First-principles data

r²SCAN molecular dynamics predicts that a recoiling Sb atom in AlSb (F-43m) (bonded to 4 Al, 144-atom cell at 0 K, kicked along [0.17 -1 0.01], 48° from pointing at a bonded neighbour, on a line that passes 1.8 Å from the Al atom 4.8 Å ahead, one trajectory after a recoil of 14.3 eV) has a PKA kinetic energy at t = 75.89 fs of 4.94 eV, a PKA kinetic energy at t = 117.34 fs of 1.42 eV, a PKA kinetic energy at t = 170.91 fs of 0.41 eV, a PKA kinetic energy at t = 258.56 fs of 0.13 eV, a PKA kinetic energy at t = 385.18 fs of 0.20 eV and a PKA kinetic energy at t = 574.35 fs of 0.04 eV.
r²SCAN molecular dynamics gives the O primary knock-on atom (PKA) in Si2N2O (sinoite structure, axes c < b < a, bonded to 2 Si, 200-atom cell at 0 K, kicked along [-0.18 0.26 1], 61° from pointing at a bonded neighbour, on a line that passes 1.3 Å from the N atom 2.5 Å ahead, one trajectory after a recoil of 18.8 eV) a PKA kinetic energy at t = 2.99 fs of 17.68 eV, a PKA kinetic energy at t = 3.74 fs of 17.16 eV, a PKA kinetic energy at t = 6.02 fs of 15.54 eV, a PKA kinetic energy at t = 8.4 fs of 13.40 eV, a PKA kinetic energy at t = 12.73 fs of 8.12 eV and a PKA kinetic energy at t = 19.43 fs of 3.60 eV.
r²SCAN molecular dynamics gives the C primary knock-on atom (PKA) in SiC (P63mc) (4H polytype, on one of the polytype's inequivalent sites, bonded to 4 Si, 192-atom cell at 0 K, kicked along [0.45 0.55 -1 0.12], 26° from pointing at a bonded neighbour, on a line that passes 0.8 Å from the C atom 3.0 Å ahead, one trajectory after a recoil of 51.4 eV) a PKA kinetic energy at t = 23.72 fs of 4.22 eV, a PKA kinetic energy at t = 36.68 fs of 0.84 eV, a PKA kinetic energy at t = 54.31 fs of 0.90 eV, a PKA kinetic energy at t = 81.62 fs of 0.10 eV, a PKA kinetic energy at t = 122.4 fs of 0.38 eV and a PKA kinetic energy at t = 181.43 fs of 0.81 eV.
r²SCAN molecular dynamics predicts that the P primary knock-on atom (PKA) in GaP (F-43m) (bonded to 4 Ga, 144-atom cell at 0 K, kicked about 3° off [100], 52° from pointing at a bonded neighbour, on a line that passes 1.8 Å from the Ga atom 4.2 Å ahead, one trajectory after a recoil of 13.1 eV) has a PKA kinetic energy at t = 433.37 fs of 0.05 eV and a PKA kinetic energy at t = 652.5 fs of 0.14 eV.